According to r2SCAN ΔSCF on r2SCAN+rVV10 geometries, a C atom (in C2H6AlO3; bonded to 3 H and Al) of the adsorbed product of the step O-AlMe2* + O3 → O-AlMe(CH2-OOOH)* (earlier: AlMe3 monomer binds at O-H and loses Me as CH4) on hydroxylated α-cristobalite SiO2(101) (single silanols, 4.9 OH/nm²) (0.61 nm⁻² coverage) (remark: not checked against measurements; the product may have lower forms) has a C 1s core-level shift with respect to C bound to 3 H and Al in gaseous TMA of -0.08 eV, an initial-state C 1s CLS (ref.: C bonded to 3 H and Al in gas-phase TMA, AlMe3) of 0.59 eV and a final-state (screening) part of the C 1s shift (relative to C bonded to 3 H and Al in gaseous AlMe3) of -0.67 eV.